First-principles data

According to optB86b-vdW, PbBi4Te7 (space group P-3m1, no. 164) has a density of 7.74 g/cm^3 and an E_compound − E_competing phases of 3 meV/atom. When PbBi4Te7 (P-3m1) is measured, the density is 7.89 g/cm³ (kochkarite, calculated from X-ray cell). At the r²SCAN+rVV10 level, Ge2RuI6 (space group R-3, no. 148) shows a density of 5.57 g/cm^3, an E_compound − E_competing phases of 82 meV/atom and a cohesive energy (E_coh) of 2.81 eV/atom. According to r2SCAN, SrPbCu4O4 (space group C2, no. 5) (NM calculation) has a density of 6.71 g/cm^3 and a cohesive energy (E_coh) of 4.30 eV/atom. At the r²SCAN+rVV10 level, VMoNF5 (space group P4cc, no. 103) shows a density of 3.69 g/cm^3, an E_compound − E_competing phases of 101 meV/atom and a cohesive energy (E_coh) of 5.01 eV/atom. At the r²SCAN+U+rVV10 level, MnGeF7 (space group P2_1, no. 4) shows a density of 4.40 g/cm^3 and an E_compound − E_competing phases of 34 meV/atom. According to r2SCAN, BaHgZnSb2 (space group Pnma, no. 62) has a density of 7.18 g/cm^3, an E_compound − E_competing phases of 12 meV/atom, a cohesive energy (E_coh) of 2.41 eV/atom and an electronic density of states at the Fermi level N(E_F) of 0.014 per eV per atom. According to r2SCAN, Gd6PdGa2 (space group Immm, no. 71) has a density of 8.07 g/cm^3, an E_compound − E_competing phases of 46 meV/atom, a cohesive energy (E_coh) of 4.25 eV/atom and an electronic density of states at the Fermi level N(E_F) of 0.61 per eV per atom. At the r²SCAN+U level, Rb2LiNiF6 (space group C2/m, no. 12) shows a density of 3.73 g/cm^3 and an E_compound − E_competing phases of 63 meV/atom. According to PBE, SmGaO3 (space group Pnma) has a density of 7.58 g/cm^3 and an E_compound − E_competing phases of 42 meV/atom. According to r2SCAN, monoclinic double perovskite Sr2CaMoO6 has a density of 4.90 g/cm^3, an E_compound − E_competing phases of -21 meV/atom and a cohesive energy (E_coh) of 5.77 eV/atom. According to r2SCAN, MnAs (space group I4/mmm) has a density of 4.61 g/cm^3 and a cohesive energy (E_coh) of 3.34 eV/atom. Experimentally, MnAs (P63/mmc) has a density of 6.3 g/cm³. At the r²SCAN+rVV10 level, Cs3W5S10F3 (space group P-1, no. 2) shows a density of 6.34 g/cm^3 and a cohesive energy (E_coh) of 5.15 eV/atom.